- SnPb3Si4C5Ge3 [Pm]: r2SCAN D_calc 6.514 g cm⁻³, average nearest-neighbor distance 2.086 angstrom, lattice constant a 6.639 angstrom, length of lattice vector b 3.472 angstrom, c 12.50 angstrom, cell angle beta (conventional cell) 91.12 degrees
- Al3AsSb2 [P3m1], (11-20) facet, 10.6 Å thick film: MACE-MPA-0+D3(BJ) (machine-learned potential) surface energy γ 0.73 J/m2
- InPbI3 [Cmcm]: PBE E_f -0.70 eV/atom
- V5CrSi2 [P-4m2]: SevenNet-0 (machine-learned potential) transverse acoustic velocity v_T in polycrystalline form 3.095 km/s, Debye temperature from elastic wave velocities 444.7 K
- YInGa2O6 [R3], neutral In-on-Y antisite, 40-atom cell, from the pure elements: PBE energy of formation 4.76 eV
- Ni2STe [R3m], sheet, 4 layers: PBE+D3(BJ) (remark: doubtful) electron work function 5.06 eV
- Sr2HfSnO6 [I4/m]: rSCAN E_f -3.15 eV/atom
- half-Heusler TaFeSb [F-43m], (110) facet, 14.7 Å thick film: WC (remark: doubtful) electron work function 4.04 eV
- ordered Sn0.5Ge0.5Sb2S1.5Te2.5 [Pm]: rev-vdW-DF2 average Ge nearest-neighbor distance 2.568 angstrom, average Sn nearest-neighbor distance 2.676 angstrom
- AuInSe2 [R3m], (11-20) surface, 8.6 Å film: PBEsol valence band maximum below the vacuum level 5.45 eV
- InAl3AsBi3 [Cm], (010) facet, 11.1 Å thick film: r2SCAN+rVV10 (remark: doubtful: it includes the strain energy of another functional's geometry) surface energy γ 0.51 J/m2
- MgCuO2 [P21/m], N substituting for O (site 4 of 4), 6.25% N: r2SCAN (remark: doubtful: the moment doesn't fit the electron count, so bands are partly filled on this k-mesh) total spin moment per cell 1.315 μB, largest local magnetic moment (spin contribution) 0.435 μB
- MgCd2Zn3O6 [C222], neutral Zn vacancy (V_Zn) (site 2 of 2), calculated in a cell of 24 atoms: LDA total spin moment per cell 2 μB, largest local magnetic moment (spin contribution) 0.410 μB
- A15 niobium-germanium [Pm-3n]: LDA (remark: doubtful: the average over energy may be far from the value at the Fermi level itself, and can even change the other way) density of electronic states g(E) within roughly 0.4 eV on either side of the Fermi level 1.007 states/eV per atom
- body-centered cubic molybdenum, (110) facet, 20.1 Å thick film: r2SCAN density of electronic states g(E) within roughly 0.2 eV on either side of the Fermi level 0.709 states/eV per atom
- indium fluoride [R-3c], (11-20) facet, 10.8 Å thick film: LDA valence band maximum below the vacuum level 9.75 eV
- TiMoSe4 [P-6m2], Bi on the Mo site (Bi_Mo), 1 out of 4: PET-OMAD-S (machine-learned potential) (remark: doubtful: it includes the strain energy of another functional's geometry) substitution energy 4.15 eV
- dibarium nitride [R-3m], (11-20) facet, 9.8 Å thick film: PBEsol density of electronic states g(E) within roughly 0.2 eV on either side of the Fermi level 0.449 states/eV per atom
- gamma-Si3N4 [Fd-3m], neutral N vacancy, 28-atom cell: LAK (remark: doubtful: the moment doesn't fit the electron count, so bands are partly filled on this k-mesh) calculated widest DOS gap near the Fermi level E_F 1.350 eV, calculated gap between the highest occupied and lowest unoccupied levels 0.000 eV [lab value: undoped Si3N4 (γ, spinel, Fd-3m): band gap = 5.05 eV]
- In2Ga2P3As [Cmm2], neutral In vacancy, 32-atom cell: PBE (remark: doubtful) total spin moment per cell 0.917 μB
- silicon diselenide [I-42d]: PBE lattice constant a 5.979 angstrom, c 9.211 angstrom, D_calc 3.752 g cm⁻³, average nearest-neighbor distance 2.312 angstrom, shortest interatomic distance d_min 2.312 angstrom [lab value: SiSe2 (phase not stated): density = 3.665 g/cm³]
- L12 Fe3Pd [Pm-3m], (111) surface, 4.2 Å film: vdW-DF electron work function 4.60 eV
- ordered ZnS0.25Se0.5Te0.25 [P3m1], (11-20) facet, 8.2 Å thick film: PBEsol conduction band minimum below the vacuum level 3.75 eV
- Ga6PN5 [P31m]: MACE-MPA-0 (machine-learned potential) E_f -0.36 eV/atom